{"formula": "Ni2Pd3Au2O8", "sg": "P-1, no. 2", "xc": "r²SCAN+U", "remark": "the magnetic order is undecided", "magnetic energy difference ΔE = E_other − EFM (lowest-energy other order) [meV per magnetic atom]": 1}
{"formula": "Mn2FeOF5", "sg": "P-421m, no. 113", "xc": "r²SCAN+U", "magnetic energy difference ΔE = E_other − EFM (lowest-energy other order) [meV per magnetic atom]": -82}
{"formula": "MnGaO2(OH)2", "sg": "Fdd2, no. 43", "xc": "r²SCAN+U", "magnetic energy difference ΔE = E_other − EFM (lowest-energy other order) [meV per magnetic atom]": -9}
{"formula": "ZrMnIr2", "sg": "Fm-3m, no. 225", "xc": "DFT-r2SCAN", "magnetic energy difference ΔE = E_other − EFM (lowest-energy other order) [meV per magnetic atom]": 78.2}
{"formula": "CrP2O7", "sg": "C2", "xc": "r²SCAN+rVV10", "magnetic energy difference ΔE = E_other − EFM (lowest-energy other order) [meV per magnetic atom]": 11}
{"formula": "VBr3", "sg": "C2/c, no. 15", "xc": "r²SCAN+U+rVV10", "magnetic energy difference ΔE = E_other − EFM (lowest-energy other order) [meV per magnetic atom]": -37}
{"formula": "SrMnCrO4", "sg": "P21/m, no. 11", "xc": "DFT-r2SCAN", "magnetic energy difference ΔE = E_other − EFM (lowest-energy other order) [meV per magnetic atom]": -47}
{"formula": "Ni2(PO4)F", "sg": "I41/amd", "xc": "r²SCAN+U", "magnetic energy difference ΔE = E_other − EFM (lowest-energy other order) [meV per magnetic atom]": -10}
{"formula": "Tl4Cu2Fe4O9", "sg": "C2", "xc": "DFT-r2SCAN", "magnetic energy difference ΔE = E_other − EFM (lowest-energy other order) [meV per magnetic atom]": -387}
{"formula": "Fe2Se3", "sg": "Cc, no. 9", "xc": "DFT-r2SCAN", "magnetic energy difference ΔE = E_other − EFM (lowest-energy other order) [meV per magnetic atom]": -511}
{"formula": "Sr2Co2O5", "sg": "Pmc21", "xc": "r²SCAN+U", "magnetic energy difference ΔE = E_other − EFM (lowest-energy other order) [meV per magnetic atom]": -171}
{"formula": "Ce10Co2Si5", "sg": "I422", "xc": "DFT-r2SCAN", "magnetic energy difference ΔE = E_other − EFM (lowest-energy other order) [meV per magnetic atom]": -3.7}
{"formula": "MnCoSi", "sg": "P-62m, no. 189", "xc": "DFT-r2SCAN", "magnetic energy difference ΔE = E_other − EFM (lowest-energy other order) [meV per magnetic atom]": 94}
{"formula": "Li2MnO2", "sg": "Immm, no. 71", "xc": "DFT-r2SCAN", "magnetic energy difference ΔE = E_other − EFM (lowest-energy other order) [meV per magnetic atom]": -65}
{"formula": "Ba2VWO6", "sg": "Fm-3m, no. 225", "xc": "r²SCAN+U", "magnetic energy difference ΔE = E_other − EFM (lowest-energy other order) [meV per magnetic atom]": -62.9}
{"formula": "Mn3Si4O12", "sg": "P4/nbm, no. 125", "xc": "r²SCAN+U+rVV10", "magnetic energy difference ΔE = E_other − EFM (lowest-energy other order) [meV per magnetic atom]": -1}
{"formula": "U9B2N9", "sg": "Cmmm", "xc": "DFT-r2SCAN", "magnetic energy difference ΔE = E_other − EFM (lowest-energy other order) [meV per magnetic atom]": -20}
{"formula": "NbVCl6", "sg": "R-3", "xc": "r²SCAN+U", "magnetic energy difference ΔE = E_other − EFM (lowest-energy other order) [meV per magnetic atom]": -31.4}
{"formula": "Tl3MnFeS4", "sg": "P1", "xc": "DFT-r2SCAN", "magnetic energy difference ΔE = E_other − EFM (lowest-energy other order) [meV per magnetic atom]": -406}
{"formula": "FeF4", "sg": "Fdd2", "xc": "r²SCAN+U", "magnetic energy difference ΔE = E_other − EFM (lowest-energy other order) [meV per magnetic atom]": -10}
{"formula": "beta-TiCl3", "sg": "P63/mcm, no. 193", "xc": "r²SCAN+U+rVV10", "magnetic energy difference ΔE = E_other − EFM (lowest-energy other order) [meV per magnetic atom]": -233.4}
{"formula": "AgHgCl4", "sg": "P21/c, no. 14", "xc": "r²SCAN+rVV10", "remark": "the magnetic order is undecided", "magnetic energy difference ΔE = E_other − EFM (lowest-energy other order) [meV per magnetic atom]": -2.6}
{"formula": "MnFe2CoB4", "sg": "Pm, no. 6", "xc": "DFT-r2SCAN", "magnetic energy difference ΔE = E_other − EFM (lowest-energy other order) [meV per magnetic atom]": -32}
{"formula": "MnO(OH)", "sg": "P1, no. 1", "xc": "r²SCAN+U+rVV10", "remark": "the magnetic order is undecided", "magnetic energy difference ΔE = E_other − EFM (lowest-energy other order) [meV per magnetic atom]": 0.0}
{"formula": "Nb2V2O7F5", "sg": "P1", "xc": "r²SCAN+rVV10", "magnetic energy difference ΔE = E_other − EFM (lowest-energy other order) [meV per magnetic atom]": -1}
{"formula": "MnRhIr2Si2", "sg": "P21/m, no. 11", "xc": "DFT-r2SCAN", "magnetic energy difference ΔE = E_other − EFM (lowest-energy other order) [meV per magnetic atom]": -40}